CaAgBi2 [#129] | SOGGA | density of electronic states g(E) within roughly 0.2 eV on either side of the Fermi level 0.475 states/eV per atom
PbHg2ZnTe4 [#82] | SG4 | atomic volume 35.5 Å³/atom